First-principles data

## amorphous InGaZnO4 of low density (4.75 g/cm³), random atom, defect-free
LAK ΔSCF on r2SCAN geometries results
remark: not checked against measurements; a learned potential made the glass
mean Ga 2p core-level binding-energy shift over 16 sites (relative to the Ga mean in the defect-free film): -0.18 eV
lowest Ga 2p core-level shift among 16 sites, relative to the mean Ga 2p binding energy of the defect-free film: -0.67 eV
Ga 2p core-level binding energy shift relative to the Ga average in the defect-free film (maximum over 16 sites): 0.33 eV
1σ of the Ga 2p CLS (N = 16 sites): 0.27 eV
mean In 3d core-level binding-energy shift over 16 sites (relative to the In mean in the defect-free film): -0.10 eV
lowest In 3d core-level shift among 16 sites, relative to the mean In 3d binding energy of the defect-free film: -0.51 eV